alpha-gallium nitride, manganese–vacancy defect pair (Mn<sub>Ga</sub>–V<sub>Ga</sub>), charge +1, spin 2, about C1 symmetry, nucleus: N with 3 Ga at 1.93 Å, 5.13 Å from the atom with the most spin by DD-PBE0 on HSE06 geometries (remark: a state with opposed spins is lower; the ground state is unsure) => isotropic ¹⁴N hyperfine coupling a 8.28 MHz, axial ¹⁴N hyperfine coupling b (A∥ = a + 2b) 9.08 MHz, quadrupole coupling eQVzz/h of ¹⁴N 3.81 MHz, net spin on the atom (in its Voronoi cell) 0.790 electrons
wurtzite aluminum nitride (P6<sub>3</sub>mc, #186), hafnium–zirconium defect pair (Hf<sub>Al</sub>–Zr<sub>Al</sub>), charge 0, spin 1, about Cs symmetry, nucleus: N with 2 Al at 1.82 Å, 1 Hf at 2.10 Å and 1 Zr at 2.11 Å, 2.11 Å from the atom with the most spin by PBEsol on HSE06 geometries (remark: the ground state is unsure) => isotropic ¹⁴N hyperfine coupling a -1.96 MHz, axial ¹⁴N hyperfine coupling b (A∥ = a + 2b) -0.92 MHz, quadrupole coupling eQVzz/h of ¹⁴N -0.58 MHz, net spin on the atom (in its Voronoi cell) 0.122 electrons